Computed values

Compound  System  Method  Remark  Result
amorphous In-Ga-O with In:Ga = 3:1  O atom (bonded to 3 In; 1.54 Å from the defect) at interstitial H (charge -1; as a hydroxyl; nearest metals Ga at 2.3 Å, In at 2.7 Å, In at 2.8 Å, In at 2.9 Å and In at 3.1 Å)  r2SCAN  such values missed their lab check; a learned potential made the glass; metals trap two of the electrons, and in HSE06 such forms are almost never as stable as charge +1; includes a lasting rearrangement of the glass  quadrupole coupling C_Q of ¹⁷O 4.73 MHz; field-gradient asymmetry η 0.82
amorphous In-Zn-O with In:Zn = 2:1  O atom (bonded to 3 In and 1 Zn; to 3 In without the defect; 2.76 Å from the defect) at interstitial H (charge -1; as a hydroxyl; nearest metals Zn at 2.4 Å, In at 2.5 Å, Zn at 2.8 Å, Zn at 2.8 Å and Zn at 2.9 Å)  HSE06 on r2SCAN geometries  such values missed their lab check; a learned potential made the glass; it may ionize in a larger cell; metals trap two of the electrons, and in HSE06 such forms are almost never as stable as charge +1; includes a lasting rearrangement of the glass  quadrupole coupling C_Q of ¹⁷O 3.04 MHz
amorphous InGaZnO_x (In/Ga/Zn molar ratio 1/3/2)  O atom (bonded to 3 Ga and 1 Zn; 2.96 Å from the defect) at an O vacancy with one H 2.6 Å away (charge -1; as H on metal; the missing O was bonded to 1 Ga and 3 Zn; the metals nearest to the vacant site are Ga at 1.5 Å, Zn at 1.7 Å, Zn at 1.8 Å, Zn at 3.0 Å and Ga at 3.3 Å)  HSE06 on r2SCAN geometries  such values missed their lab check; a learned potential made the glass; metals trap two of the electrons, and in HSE06 such forms are almost never as stable as charge +1  quadrupole coupling C_Q of ¹⁷O 3.10 MHz
amorphous InGaZnO_x (In/Ga/Zn molar ratio 1/4/1)  O atom (bonded to 1 In, 2 Ga and 1 Zn; 2.80 Å from the defect) at an O vacancy holding one H (charge -1; as H on metal; the missing O was bonded to 2 Ga and 1 Zn; nearest metals Ga at 1.3 Å, Ga at 1.7 Å, Zn at 2.1 Å, Ga at 3.0 Å and Ga at 3.5 Å)  HSE06 on r2SCAN geometries  such values missed their lab check; a learned potential made the glass; metals trap two of the electrons, and in HSE06 such forms are almost never as stable as charge +1  quadrupole coupling C_Q of ¹⁷O -4.51 MHz
amorphous Ga-Zn oxide (Ga:Zn = 1:2)  O atom (bonded to 1 Ga and 2 Zn; to 1 Ga and 3 Zn without the defect; 1.72 Å from the defect) at interstitial H (charge -1; as a hydroxyl; nearest metals Ga at 2.5 Å, Zn at 2.6 Å, Zn at 2.7 Å, Zn at 2.8 Å and Ga at 2.8 Å)  r2SCAN  such values missed their lab check; a learned potential made the glass; metals trap two of the electrons, and in HSE06 such forms are almost never as stable as charge +1; the sign means little, as η is near 1  quadrupole coupling C_Q of ¹⁷O -3.88 MHz; field-gradient asymmetry η 0.98
amorphous In-Zn oxide (In:Zn = 1:1)  O atom (bonded to 2 In and 2 Zn; 2.90 Å from the defect) at an O vacancy with one H 2.0 Å away (charge -1; as H on metal; the missing O was bonded to 3 In and 1 Zn; the metals nearest to the vacant site are Zn at 1.5 Å, In at 2.0 Å, In at 2.3 Å, In at 2.8 Å and In at 3.0 Å)  r2SCAN  such values missed their lab check; a learned potential made the glass; it may ionize in a larger cell; metals trap two of the electrons, and in HSE06 such forms are almost never as stable as charge +1; the sign means little, as η is near 1  quadrupole coupling C_Q of ¹⁷O -3.18 MHz; field-gradient asymmetry η 0.91
amorphous InGaZnO_x (In/Ga/Zn molar ratio 2/1/1)  O atom (bonded to 3 In and 1 Ga; 2.56 Å from the defect) at an O vacancy (charge +2; the missing O was bonded to 3 In and 1 Ga; nearest metals In at 2.2 Å, In at 2.3 Å, Ga at 2.4 Å, In at 2.5 Å and In at 3.3 Å)  LAK on r2SCAN geometries  such values missed their lab check; a learned potential made the glass  quadrupole coupling C_Q of ¹⁷O 3.14 MHz
amorphous In-Ga-O with In:Ga = 1:5  O atom (bonded to 1 In and 2 Ga; 3.40 Å from the defect) at an O vacancy (charge 0; the missing O was bonded to 3 Ga; nearest metals Ga at 1.4 Å, Ga at 1.7 Å, Ga at 2.1 Å, Ga at 3.1 Å and Ga at 3.6 Å)  r2SCAN  such values missed their lab check; a learned potential made the glass  quadrupole coupling C_Q of ¹⁷O 5.23 MHz; field-gradient asymmetry η 0.41